Calculated properties

## N_O defect in melt-quenched amorphous InGaZnO₄ (quench rate: 3 K/ps), where the removed O had bonds to Zn (1.96 Å), Ga (2.02 Å) and In (2.19 and 2.26 Å)
HSE06 (relaxed in HSE06) results
remark: a learned potential made the glass; not checked against measurements, and a related check on crystals missed; one site in one model
reaction energy of filling the O vacancy (negative if favourable) (from ½N2, charge 0 when empty and -1 when filled, Fermi level at the conduction band minimum): -0.41 eV

## F on O's site in amorphous In-Ga oxide (In:Ga = 1:1), at an O site originally bonded to Ga at 1.98 Å, Ga at 2.04 Å, In at 2.16 Å, In at 2.54 Å
DD-PBE0 results
remark: a learned potential made the glass; not checked against measurements; one site in one model
reaction energy of filling the O vacancy (negative if favourable) (from ½F2, charge 0 when empty and +1 when filled, Fermi level at the conduction band minimum): -4.61 eV
reaction energy of filling the O vacancy (negative if favourable) (from ½F2, charge +2 when empty and +1 when filled, Fermi level at the conduction band minimum): -5.53 eV

## a-InGaZnO (In:Ga:Zn = 2:1:1) with one O atom replaced by N, on a threefold-coordinated O site with Ga (1.86, 1.90 Å) and In (2.05 Å) neighbors in the pristine host
HSE06 (relaxed in HSE06) results
remark: a learned potential made the glass; not checked against measurements, and a related check on crystals missed; one site in one model
reaction energy of filling the O vacancy (negative if favourable) (from ½N2, charge 0 when empty and -1 when filled, Fermi level at the conduction band minimum): 0.75 eV
reaction energy of filling the O vacancy (negative if favourable) (from ½N2, charge +2 when empty and -1 when filled, Fermi level at the conduction band minimum): 0.74 eV

## N-doped amorphous In-Ga-O (one N_O, In:Ga = 3:1), O site originally coordinated by four In atoms at 2.15, 2.16, 2.17 and 2.21 Å
r2SCAN meta-GGA results
remark: a learned potential made the glass; not checked against measurements, and a related check on crystals missed; one site in one model
reaction energy of filling the O vacancy (negative if favourable) (from ½N2, charge 0 when empty and -1 when filled, Fermi level at the conduction band minimum): -0.10 eV
reaction energy of filling the O vacancy (negative if favourable) (from ½N2, charge +2 when empty and -1 when filled, Fermi level at the conduction band minimum): 0.24 eV

## F-doped amorphous In-Zn-O (one F_O, In:Zn = 2:1), average over sites
HSE06 (relaxed in HSE06) results
remark: a learned potential made the glass; not checked against measurements
reaction energy of filling the O vacancy (negative if favourable) (from ½F2, charge +2 when empty and +1 when filled, Fermi level at the conduction band minimum): -3.80 eV

## a-InGaZnO (In:Ga:Zn = 1:2:1) with one O atom replaced by F, on a threefold-coordinated O site with Ga (1.85, 1.86 Å) and In (2.22 Å) neighbors in the pristine host
HISS results
remark: a learned potential made the glass; not checked against measurements; one site in one model
reaction energy of filling the O vacancy (negative if favourable) (from ½F2, charge 0 when empty and +1 when filled, Fermi level at the conduction band minimum): -4.88 eV
reaction energy of filling the O vacancy (negative if favourable) (from ½F2, charge +2 when empty and +1 when filled, Fermi level at the conduction band minimum): -4.86 eV

## a-InGaZnO (In:Ga:Zn = 1:1:2) with one O atom replaced by N, first coordination shell of the O site before defect formation: Ga 1.92 Å, Zn 1.94 Å, Zn 2.03 Å, In 2.20 Å
HSE06 (relaxed in HSE06) results
remark: a learned potential made the glass; not checked against measurements, and a related check on crystals missed; one site in one model
reaction energy of filling the O vacancy (negative if favourable) (from ½N2, charge 0 when empty and -1 when filled, Fermi level at the conduction band minimum): 0.00 eV
reaction energy of filling the O vacancy (negative if favourable) (from ½N2, charge +2 when empty and -1 when filled, Fermi level at the conduction band minimum): -0.04 eV

## a-InGaZnO (In:Ga:Zn = 3:2:1) with one O atom replaced by F, 4-fold O site, pre-defect distances 1.85/1.97 Å to Ga and 2.25/2.63 Å to In
r2SCAN meta-GGA results
remark: a learned potential made the glass; not checked against measurements; one site in one model
reaction energy of filling the O vacancy (negative if favourable) (from ½F2, charge 0 when empty and +1 when filled, Fermi level at the conduction band minimum): -4.55 eV
reaction energy of filling the O vacancy (negative if favourable) (from ½F2, charge +2 when empty and +1 when filled, Fermi level at the conduction band minimum): -3.97 eV

## a-InGaZnO (In:Ga:Zn = 4:2:3) with one O atom replaced by F, fourfold O site in the pristine host, with Zn at 2.08 Å and In at 2.11, 2.18 and 2.21 Å
HSE06 (relaxed in HSE06) results
remark: a learned potential made the glass; not checked against measurements; one site in one model
reaction energy of filling the O vacancy (negative if favourable) (from ½F2, charge 0 when empty and +1 when filled, Fermi level at the conduction band minimum): -4.65 eV
reaction energy of filling the O vacancy (negative if favourable) (from ½F2, charge +2 when empty and +1 when filled, Fermi level at the conduction band minimum): -4.58 eV

## N on O's site in amorphous Ga-Zn oxide (Ga:Zn = 2:1), at an O site originally bonded to Ga at 1.84 Å, Ga at 1.86 Å, Ga at 1.89 Å
r2SCAN meta-GGA results
remark: a learned potential made the glass; not checked against measurements, and a related check on crystals missed; one site in one model
reaction energy of filling the O vacancy (negative if favourable) (from ½N2, charge 0 when empty and -1 when filled, Fermi level at the conduction band minimum): -0.93 eV
reaction energy of filling the O vacancy (negative if favourable) (from ½N2, charge +2 when empty and -1 when filled, Fermi level at the conduction band minimum): -1.71 eV

## a-InGaZnO (In:Ga:Zn = 2:1:2) with one O atom replaced by F, fourfold O site in the pristine host, with Ga at 1.90 Å and Zn at 2.05, 2.05 and 2.05 Å
HSE06 (relaxed in HSE06) results
remark: a learned potential made the glass; not checked against measurements; one site in one model
reaction energy of filling the O vacancy (negative if favourable) (from ½F2, charge 0 when empty and +1 when filled, Fermi level at the conduction band minimum): -5.04 eV

## F-doped amorphous Ga-Zn-O (one F_O, Ga:Zn = 1:5), O site originally coordinated by four Zn atoms at 1.90, 1.95, 1.99 and 2.06 Å
HSE06 (relaxed in HSE06) results
remark: a learned potential made the glass; not checked against measurements; one site in one model
reaction energy of filling the O vacancy (negative if favourable) (from ½F2, charge 0 when empty and +1 when filled, Fermi level at the conduction band minimum): -3.91 eV
reaction energy of filling the O vacancy (negative if favourable) (from ½F2, charge +2 when empty and +1 when filled, Fermi level at the conduction band minimum): -4.55 eV